Crystal & System & Functional & Remark & E_HOMO of the slab's top half (vs. vacuum level) [eV] & E_LUMO − E_vac for the upper half of the slab [eV] \\
\hline
(10-10) surface of wurtzite ZnO with 8.9 HF per nm² adsorbed on the bare surface & 1.34 nm² cell & r2SCAN+rVV10 & a rebuilt layer, which a real surface needn't reach & -7.00 & -5.19 \\
hydroxylated anatase TiO2 (001) surface, 4.7 terminal OH nm⁻² & 1.28 nm² cell & r2SCAN+rVV10 & - & -7.97 & -5.15 \\
AlN(10-10), with one OH on each top Al and one H on each top N, after adsorbing 8.6 HF per nm² & 0.93 nm² cell & r2SCAN+rVV10 & a rebuilt layer, which a real surface needn't reach; the starting surface has a lower form & -5.12 & -0.67 \\
restructured bare (010) surface of β-Ga2O3 following adsorption of 10.2 molecules of HF per square nanometer & 1.37 nm² cell & r2SCAN+rVV10 & a rebuilt layer, which a real surface needn't reach & -8.22 & -3.76 \\
Si0.5Ge0.5(100) with 13.1 O atoms per nm² adsorbed onto its 2×1 phase of doubly Cl-occupied dimers (one Cl on each atom) & 1.23 nm² cell & r2SCAN+rVV10 & a rebuilt layer, which a real surface needn't reach; one random arrangement of the alloy; this method missed its lab check on level shifts & -5.79 & -4.52 \\
initially clean InP(110) with 4.1 adsorbed HF molecules per nm² & 1.47 nm² cell & r2SCAN+rVV10 & a rebuilt layer, which a real surface needn't reach; this method missed its lab check on level shifts & -6.02 & -4.15 \\
initially bare bixbyite In2O3(111) surface at an adsorbed HBr coverage of 6.8 nm⁻² & 1.78 nm² cell & HSE06//r2SCAN+rVV10 & a rebuilt layer, which a real surface needn't reach & -8.06 & -4.89 \\
fully dehydroxylated, siloxane-bridged α-quartz SiO2(0001) following uptake of 4.9 HBr/nm² on the clean surface & 1.44 nm² cell & HSE06//r2SCAN+rVV10 & a rebuilt layer, which a real surface needn't reach & -8.34 & -1.32 \\
rearranged NH2/NH-terminated amorphous Si3N4 after replacement of 3.4 NH2/nm² with F & 1.16 nm² cell & HSE06//r2SCAN+rVV10 & one patch of a glass that a learned potential made & -7.09 & -1.73 \\
fluorine-exchanged hydroxylated α-Al2O3(0001) (15.3 bridging OH nm⁻², 5.1 nm⁻² of them replaced by F) & 1.37 nm² cell & HSE06//r2SCAN+rVV10 & - & -7.70 & -0.60 \\
amorphous InGaZnO4 slab with 5.2 H adatoms per nm² on its originally bare surface & 1.16 nm² cell & HSE06//r2SCAN+rVV10 & a rebuilt layer, which a real surface needn't reach; one patch of a glass that a learned potential made & -5.68 & -3.99 \\
Si(110), with one H on each top Si atom, after adsorbing 4.8 HCl per nm² & 1.25 nm² cell & HSE06//r2SCAN+rVV10 & a rebuilt layer, which a real surface needn't reach; r2SCAN+rVV10 missed its lab check on level shifts & -5.98 & -4.21 \\
hydroxylated bixbyite Y2O3(111) surface bearing 3.1 bridging OH/nm², after 2.1 OH/nm² were substituted by Cl & 1.94 nm² cell & HSE06//r2SCAN+rVV10 & - & -7.09 & -1.66 \\
4H-SiC(0001), with one H on each top Si atom, after adsorbing 4.1 HCl per nm² & 0.98 nm² cell & r2SCAN+rVV10 & a rebuilt layer, which a real surface needn't reach; on the hexagonally stacked one of this polytype's two terraces; this method missed its lab check on level shifts & -6.82 & -3.82 \\
fluorinated (110) surface of rutile SnO2 bearing 4.7 terminal and 4.7 bridging F atoms per nm², following uptake of 1.6 HF molecules per nm² & 1.29 nm² cell & r2SCAN+rVV10 & sensitive to the slab's thickness & -9.95 & -7.77 \\
a rearranged form of bare monoclinic HfO2(001), after replacing 5.7 O per nm² by 2 Br each & 1.05 nm² cell & r2SCAN+rVV10 & a rebuilt layer, which a real surface needn't reach & -7.46 & -4.00 \\
GaN(10-10) slab, initially bare, with F surface coverage of 12.2 atoms per square nanometre & 0.99 nm² cell & r2SCAN+rVV10 & a rebuilt layer, which a real surface needn't reach & -6.65 & -4.41 \\
rearranged configuration of a-Ta2O5 with surface OH after HF adsorption at 3.1 molecules/nm² & 1.27 nm² cell & HSE06//r2SCAN+rVV10 & one patch of a glass that a learned potential made & -8.20 & -3.18 \\
reconstruction of the F-bearing fluorinated (-111) facet of m-ZrO2, with 2.3 O removed per nm² and 2 F put in place of each & 1.33 nm² cell & r2SCAN+rVV10 & a rebuilt layer, which a real surface needn't reach & -9.14 & -4.26 \\
fluorinated MgO(111), with 13.1 bridging F per nm², after replacing 1.1 O per nm² by 2 F each & 0.92 nm² cell & HSE06//r2SCAN+rVV10 & a rebuilt layer, which a real surface needn't reach & -9.64 & -3.10 \\
rearranged hydroxylated (OH-terminated) hexagonal La2O3(0001) surface at an adsorbed HCl coverage of 0.8 nm⁻² & 1.20 nm² cell & r2SCAN+rVV10 & - & -5.66 & -1.41 \\